Crystal & Symmetry & Method & Result & experiment \\
\hline
Al & #225 & LDA & bulk modulus B_0 84 GPa & bulk modulus = 75 GPa (adiabatic) \\
C₂CoFeO₆ & #2 & r2SCAN & largest on-site spin moment 3.670 Bohr magnetons & - \\